First-principles data

Cu₂NiAlS₄ in C2, no. 5 | r2SCAN meta-GGA | mean Bader charge on copper atoms: 0.61 e | mean Bader charge on nickel atoms: 0.77 e | mean Bader charge on aluminum atoms: 2.32 e | mean Bader charge on sulfur atoms: -1.08 e
Cd₂OS in Cmc2₁, no. 36 | r²SCAN shifted to the HSE06 gap | refractive index na at 589 nm: 2.46 | RI at 589 nm (along b): 2.66 | index of refraction for c-polarized light (589 nm): 2.50
orthorhombic LaTiO3 in Pnma | r²SCAN+U | B0: 168 GPa
Tl₃Bi₂I₉ in P2₁/c, no. 14 | r²SCAN+rVV10 | mean Bader charge on thallium atoms: 0.62 e | mean Bader charge on bismuth atoms: 1.17 e | mean Bader charge on iodine atoms: -0.47 e
YBi2S4Cl in C2/m | r²SCAN+rVV10 | conduction-band effective mass: 0.29 m_e
Y2PtGa in P4/mmm | r2SCAN meta-GGA | reflectance at 450 nm: 46 % | reflectance at 550 nm: 52 % | reflectance at 633 nm: 61 % | reflectance at 650 nm: 63 %
C₆H₅AlO₆P₂ in P2₁/c, no. 14 | HSE06 hybrid DFT | calculated smallest direct gap: 4.98 eV | calculated Eg^SOC: 4.98 eV
Ba8SrCa3W4O24 in P-1 | r2SCAN meta-GGA | energy separation between the two highest valence bands: 0.00 eV
Cu₄Au₅Ga₂ in C2/m, no. 12 | r2SCAN meta-GGA | number of electrons in occupied 3d states per Cu atom: 9.8 | occupied Cu 3d band centre relative to EF: -2.81 eV | number of electrons in occupied 5d states per Au atom: 9.7 | occupied Au 5d band centre relative to EF: -5.07 eV | number of electrons in occupied 4s states per Ga atom: 1.4 | occupied Ga 4s band centre relative to EF: -6.87 eV
AgHg2BSe4 in I-4 | r²SCAN+rVV10 | average QTAIM atomic volume of Ag: 22.5 Å³ | average QTAIM atomic volume of Hg: 26.2 Å³ | average QTAIM atomic volume of B: 6.9 Å³ | average QTAIM atomic volume of Se: 27.0 Å³
SrCdBiF in P4/nmm | r²SCAN+rVV10 shifted to the HSE06 gap | ordinary-ray index of refraction at a wavelength of 589 nm: 4.53 | index of refraction for c-polarized light (589 nm): 3.60
Ba₂MgPoO₆ in Fm3̄m, no. 225 | r2SCAN meta-GGA | mean Bader charge on barium atoms: 1.59 e | mean Bader charge on magnesium atoms: 1.77 e | mean Bader charge on polonium atoms: 2.99 e | mean Bader charge on oxygen atoms: -1.32 e